Computed values

GdOs2Si2 in I4/mmm was studied in r²SCAN, where its net spin moment equals 1.44 Bohr magnetons per atom.
Li4Sr3Ti2N6 in No. 12 was studied in r²SCAN, where its ρ_calc equals 3.85 g/cm^3 and its cohesive energy Ec equals 4.47 eV/atom.